r2SCAN predicts that an O atom (bonded to 3 In and 1 Zn; 3.75 Å from the defect) at interstitial H (charge -1; as a hydroxyl; nearest metals Zn at 2.6 Å, Zn at 2.7 Å, Zn at 2.8 Å, In at 2.9 Å and In at 3.3 Å) in melt-quenched amorphous InGaZnO4 (quench rate 270 K/ps) (remark: such values missed their lab check; a learned potential made the glass; metals trap two of the electrons, and in HSE06 such forms are almost never as stable as charge +1; includes a lasting rearrangement of the glass; the sign means little, as η is near 1) has a quadrupole coupling C_Q of ¹⁷O of 1.93 MHz and a field-gradient asymmetry η of 0.94.